DFT results

compound, space group, functional, DOS(E_F) [per eV per atom]
BaMo6Se6, P-6, DFT-r2SCAN, 0.039
VCrC, "Fdd2, #43", DFT-r2SCAN, 0.58
Ba2Sr4Sb3O2, "I4/mmm, #139", r2SCAN+rVV10, 0.48
Pd2AgAl, "P4/mmm, #123", DFT-r2SCAN, 0.28
NiRh2Pt9, "P4/mmm, #123", DFT-r2SCAN, 1.19
Mg6PtIn, "R-3m, #166", DFT-r2SCAN, 0.29
La2PdZn7, "P-4m2, #115", DFT-r2SCAN, 0.62
La2Mn3RhP4, "P-4m2, #115", DFT-r2SCAN, 0.48
Ta11Nb4B20, "Immm, #71", DFT-r2SCAN, 0.25
Mn5Co6Ru, Cmmm, DFT-r2SCAN, 0.69
MgZn6Al2, Immm, DFT-r2SCAN, 0.28
Au3Bi, "Pmmn, #59", DFT-r2SCAN, 0.38
TaW3, "Fm-3m, #225", DFT-r2SCAN, 0.40
SrMg2Ir, "Cmcm, #63", DFT-r2SCAN, 0.48
SrMg2Sn4, "C2/c, #15", DFT-r2SCAN, 0.39
Nb2WRh, P4/mmm, DFT-r2SCAN, 0.82